Simulation summary

Crystal	System	Theory	Length of the new Sn-O bond in the product [Å]
α-cristobalite SiO2(101) at a hydroxyl coverage of 4.9 nm⁻² (one OH per silanol Si)	reaction B-O-H* + Sn(NMe2)4 → B-O-Sn(NMe2)3* + HNMe2 (next cycle's ligand exchange; following O-H* + BCl3 → O-BCl2* + HCl and then O-BCl2* + H2O → O-BCl(OH)* + HCl and then O-BCl(OH)* + H2O → O-B(OH)2* + HCl; the grafted B is bonded to one O of the surface), in-plane supercell area of 1.63 nm²	r2SCAN+rVV10	1.98